Computed values

Crystal & Space group & Functional & Bulk modulus [GPa] \\
\hline
F6FeSi & P-1 & r²SCAN+U & 34 \\